First-principles data

Compound; System; Theory; Remark; Result
gas-phase ion-pair process e⁻ + GeF(OH)₂ → GeF(OH)⁺ + OH⁻ + e⁻; -; ωB97M-V//ωB97X-D3(BJ); not checked against measurements; thermodynamic threshold (T = 0 K) 10.77 eV
A15 Nb₃Os; DFT-r2SCAN optimised crystal structure; r2SCAN + Boltzmann transport with a constant mean free path; "this method missed its lab check; the bands' parts of the mean Hall coefficient nearly cancel, so unequal scattering could change even its sign"; "Hall carrier density at 295 K from the absolute value of the average Hall coefficient 13.0 ×10²² cm⁻³; Hall mobility at 295 K normalized to a 1 nm mean free path 0.443 cm2/V·s"
gaseous SiCl2(NH2)2; name: diaminodichlorosilane; ωB97M-V//ωB97X-D3(BJ); -; energy of the optimised cation relative to the vertically ionised molecule -0.89 eV
α-cristobalite SiO2(101) with 4.9 single silanols per nm²; "reaction O-Si(nPr)(OMe)2* + H → O-Si(nPr)(OMe)* + MeOH (ligand's removal by a hydrogen atom; following O-H* + Si(nPr)(OMe)3 → O-Si(nPr)(OMe)2* + MeOH; the grafted Si is bonded to one O of the surface), 1.63 nm² cell"; r2SCAN+rVV10; -; "ZPE correction to the activation barrier, relative to the adsorbed state 0.08 eV; ZPE correction to the transition state energy, referenced to the separated reactants 0.11 eV; ZPE correction to the adsorption energy of the unreacted adsorbed state 0.03 eV; ZPE correction to the reaction energy, separated reactants → separated products 0.20 eV"
(110) face of rutile SnO₂ without adsorbates; ligand transfer O* + Hacac → O-H* + acac*, which hands acac to a top Sn atom (originally bonded to 5 O), periodic surface cell, 1.29 nm² in area; RPBE//r2SCAN+rVV10; "not checked against measurements; sensitive to the slab's thickness"; "initial-state adsorption energy E_ads (negative values indicate binding) -0.22 eV; reaction energy with the separated reactants as the zero of energy -1.08 eV"
HBr on the fluorinated (001) surface of monoclinic HfO₂ carrying 7.6 bridging F atoms per nm²; adsorbed as the whole molecule, 0.95 per square nanometre; r2SCAN+rVV10; "not checked against measurements; one of several forms of this termination; the surface is metastable, as it has a lower form; at best metastable, as a reacted form is lower in r2SCAN+rVV10"; E_ads (negative for stable adsorption) -0.60 eV
model ruthenium native oxide, disordered RuO₂ on Ru(0001), OH density 3.8 per nm²; "reaction Ru(tmm)(CO)3 → Ru(tmm)(CO)2* + CO (Ru(tmm)(CO)3 = tricarbonyl(trimethylenemethane)ruthenium) at a full inhibitor layer of butanethiol (bound by BuSH + OH* → C4H9S* + H2O; 3.8 per nm²), less one molecule per cell,, 1.57 nm² supercell, gas pressure 10 Pa"; transition-state theory on r2SCAN+rVV10; "not checked against measurements; a spectator ligand has slipped on or left its metal; an unconfirmed saddle; its electronic state is in doubt; one patch of a glass that a learned potential made; the reference layer relaxed to a lower form; with estimated vibrations"; "log10 of the net turnover frequency in s⁻¹ at 150 °C, neglecting competing reactions -25.5; log10 of the net turnover frequency in s⁻¹ at 250 °C, neglecting competing reactions -20.9; log10 of the net turnover frequency in s⁻¹ at 350 °C, neglecting competing reactions -17.7"
an O vacancy in amorphous InGaZnO4; 168-atom sample no. 6, Fermi level at the conduction band minimum, against ½O2; HSE06 (relaxed in HSE06); "a learned potential made the glass; not checked against measurements"; "minimum formation energy among the sites for charge +2 2.26 eV; minimum formation energy among the sites for charge 0 2.71 eV"